r2SCAN gives the SnMnCo₂ (331) surface (#225) a surface energy of 1.96 J/m². G0W0@r2SCAN (with r2SCAN's spin-orbit coupling added) predicts that Bi6TeO12 (R-3) has a computed least direct gap by G0W0 with spin-orbit coupling of 3.80 eV and a computed excess of the least direct gap over the band gap by G0W0 with spin-orbit coupling of 0.24 eV. r2SCAN predicts that the Zn₃PtLi (210) surface (#198) has a work function of 3.98 eV. r2SCAN predicts that CuNbGe (#129) has a density of 8.61 g/cm³, an energy above competing phases of -6 meV/atom, a cohesive energy of 5.08 eV/atom and a states at Fermi level of 0.18 per eV per atom. HSE06 predicts that Al2GeTe (I-42d) has a computed band gap of 1.63 eV. the tool for HSE06 with many-body dispersion gives SiSeS (#14) (scheme: MBD-FI, parts: layers) an exfoliation energy in HSE06 without a dispersion term of -3.5 meV/Å². r2SCAN predicts that the AlMn₂Si (100) surface (#139) has a work function of 4.49 eV. HSE06 gives NaSnSbTe3 (P3m1) a computed least direct gap of 0.75 eV.